PBEsol predicts that cubic manganese gallate (MnGa2O4) (#227) (+1.5% axial strain in the [110] direction) has a calculated Eg of 0.89 eV. optB88-vdW predicts that monoclinic AlIn2Cu3O6 (#12) (+2% axial strain in the [100] direction) has an electron band mass of 0.43 m₀. r2SCAN predicts that monoclinic PbSnSi4Ge6 (#6) (biaxially strained by -1.5% in the (010) plane) has an average volume per atom of 23.4 A^3/atom. PBEsol predicts that trigonal HfSiC2 (#156) has an average volume per atom of 13.0 A^3/atom.